ScSeI [Pmmn]; r2SCAN+rVV10; energy required to liberate iodine as a solid 1.26 eV per I atom; weight loss as iodine in the first decomposition step 12.6 %
Nb3I8 [P3m1, trigonal]; r2SCAN+D4; energy required to liberate iodine as a solid 0.90 eV per I atom
Ruddlesden–Popper Cs2SnI2Cl2; r2SCAN+rVV10; energy required to liberate iodine as a solid 0.91 eV per I atom; weight loss as iodine in the first decomposition step 35.8 %
Cs6PtSeI2 [P21/m, monoclinic]; r2SCAN+rVV10 (remark: the crystal is unstable); energy required to liberate iodine as a solid 3.26 eV per I atom